Simulation summary

Compound, Space group, Case, Method, Result
Ga₂Te₅, I4/m, +1.5% uniaxial strain along [100], HSE12, softest optical mode frequency at q = 0 (negative if unstable) 65.30 cm^-1
Cu₂YLaS₄, P-3m1, -0.75% biaxial strain in the (11-20) plane, r2SCAN, out-of-plane strain normal to (11-20) 0.880 %